At the MACE-MPA-0 (machine-learned potential) level, TaInS2 in P-6m2 shows a softest optical mode frequency at q = 0 (negative if unstable) of 21.85 cm^-1.
According to SevenNet-l3i5 (machine-learned potential), AlBN$_{2}$ in R3m, rhombohedral (-2% biaxial strain in the (0001) plane) has a softest optical mode frequency at q = 0 (negative if unstable) of 277.0 cm^-1.
At the PBEsol level, HfSnO$_{4}$ in P2$_{1}$/c, monoclinic (+1% uniaxial strain along [001]) shows a softest optical mode frequency at q = 0 (negative if unstable) of 88.44 cm^-1, an average high-frequency dielectric constant of 4.595 and a static refractive index n(0) averaged over directions of 2.143.
According to Tersoff (force field), Si in C2/m, monoclinic (+2.4% uniaxial strain along [100]) has a softest optical mode frequency at q = 0 (negative if unstable) of 98.07 cm^-1.
According to MACE-MPA-0 (machine-learned potential), CoPtCu$_{2}$ in P2/m, monoclinic has a softest optical mode frequency at q = 0 (negative if unstable) of 78.12 cm^-1.
At the PET-OMat-S+D3(BJ) (machine-learned potential) level, 1T-HfSe$_{2}$ (+3% shear strain between [11-20] and [0001]) shows a softest optical mode frequency at q = 0 (negative if unstable) of 87.05 cm^-1.
According to PBEsol, YLu3Ni4Sb4 in P-43m (at 3 GPa) has a softest optical mode frequency at q = 0 (negative if unstable) of 89.11 cm^-1.
According to GFN1-xTB (tight binding), CSi$_{3}$ in P3m1, trigonal has a softest optical mode frequency at q = 0 (negative if unstable) of 126.7 cm^-1.
At the PBE level, Cs$_{2}$NiF$_{6}$ in Fm-3m, cubic shows a softest optical mode frequency at q = 0 (negative if unstable) of 58.92 cm^-1, an average high-frequency dielectric constant of 2.275, a static refractive index n(0) averaged over directions of 1.508 and a birefringence (n$_{e}$ − n$_{o}$) of 0.000.
According to MACE-MPA-0 (machine-learned potential), TiHf3C3N in R3m has a softest optical mode frequency at q = 0 (negative if unstable) of 89.98 cm^-1.
According to SevenNet-0 (machine-learned potential), PbSrTi2O6 in P4mm has a softest optical mode frequency at q = 0 (negative if unstable) of -76.17 cm^-1.
According to MACE-MPA-0+D3(BJ) (machine-learned potential), ordered In$_{0.5}$Ga$_{0.5}$S$_{0.5}$Se$_{0.5}$ in P-6m2, hexagonal (at 2 GPa) has a softest optical mode frequency at q = 0 (negative if unstable) of 16.30 cm^-1.
According to PET-OMat-S (machine-learned potential), BAlAsSb in R3m, rhombohedral has a softest optical mode frequency at q = 0 (negative if unstable) of 76.08 cm^-1.
According to r²SCAN, a two-dimensional (2D) nanosheet of TaS$_{2}$ (+2.4% biaxial strain in its plane) has a softest optical mode frequency at q = 0 (negative if unstable) of 209.0 cm^-1.
According to SevenNet-l3i5 (machine-learned potential), WC-type NbN has a softest optical mode frequency at q = 0 (negative if unstable) of 434.0 cm^-1.
According to GFN1-xTB (tight binding), ZrV4N5 in R-3m (remark: doubtful: it relaxed to a cell whose proportions differ from the given one's by over 8%) has a softest optical mode frequency at q = 0 (negative if unstable) of 73.49 cm^-1.